Calculated properties

Formula & Space group & Method & Result \\
\hline
RuPt₂Ni₂Si₅ & #99 & PET-OMat-S (machine-learned potential) & G_Hill 12.89 GPa; isotropic Young's modulus in the Voigt–Reuss–Hill (VRH) scheme 37.77 GPa; C11 206.9 GPa; C12 173.1 GPa; C13 169.5 GPa; C33 219.0 GPa \\
ordered Cd₀.₅Hg₀.₅S₀.₂₅Se₀.₇₅ & #156 & Stillinger-Weber (force field) & G_Hill 26.17 GPa; isotropic Young's modulus in the Voigt–Reuss–Hill (VRH) scheme 67.90 GPa; C11 93.45 GPa; C12 39.80 GPa; C13 35.12 GPa; C33 95.93 GPa \\
RbLiPtF₆ & #163 & PET-MAD-S 1.6 (machine-learned potential) & G_Hill 14.05 GPa; isotropic Young's modulus in the Voigt–Reuss–Hill (VRH) scheme 36.24 GPa; maximum phonon frequency at Γ (simulation cell) 622.2 cm-1; energy difference ΔE with respect to the P312 ordered configuration -1.038 meV atom⁻¹; Poisson's ratio (Hill) 0.289; longitudinal acoustic velocity (polycrystalline average) 3.243 km/s \\
C₃Si₃N₈ & #174 & r²SCAN & G_Hill 176.8 GPa; isotropic Young's modulus in the Voigt–Reuss–Hill (VRH) scheme 440.5 GPa; C11 583.4 GPa; C12 231.2 GPa; C13 93.47 GPa \\